First-principles data

Task: estimate the ωB97M-V/SMD//B3LYP-D4 with 12 explicit outer waters plus a DLPNO-CCSD(T) correction found without them result for the aqueous deprotonation reaction [Zn(CH2N5)(H2O)5]⁺ → [Zn(CH2N5)(OH)(H2O)2] + H⁺ + 2 H2O (ligand, in any protonation state: 5-aminotetrazolate) (remark: the same calculation in ωB97M-V/SMD missed its lab check; the method's mean absolute error on like measurements is 1.9 log units).
Answer: pKa value at 25 °C 5.7

Q: What does LC-ωPBE-D3(BJ)/SMD//B3LYP-D4 with no outer waters and a literature proton hydration energy give for the aqueous equilibrium [Ge(C2H3O2)(OH)4]⁻ + H2O ⇌ [Ge(C2H3O2)(OH)5]²⁻ + H⁺ (ligand, in any protonation state: acetate) (remark: the same calculation in ωB97M-V/SMD missed its lab check; the method's mean absolute error on like measurements is 4.1 log units)?
A: The pKa value at 25 °C is 21.1.

Task: estimate the ωB97M-V/C-PCM//B3LYP-D4 with no outer waters and a literature proton hydration energy result for the aqueous equilibrium [Si(C2H3O2)(OH)4]⁻ ⇌ [SiO2(C2H3O2)(OH)]²⁻ + H2O + H⁺ (ligand, in any protonation state: acetate) (remark: the same calculation in ωB97M-V/SMD missed its lab check).
Answer: pKa value at 25 °C 30.1

Q: What does LC-ωPBE-D3(BJ)/SMD//B3LYP-D4 with no outer waters and a literature proton hydration energy give for [Sb(C2O4)(OH)(H2O)] = [Sb(C2O4)(OH)2]⁻ + H⁺ in aqueous solution (ligand, in any protonation state: oxalate) (remark: the same calculation in ωB97M-V/SMD missed its lab check; the method's mean absolute error on like measurements is 4.1 log units)?
A: The pKa value at 25 °C is 3.3.